Task: estimate the r2SCAN result for tetragonal Ti₆MoGe in I4/mmm.
Answer: magnetization M 0.7 Bohr magnetons per atom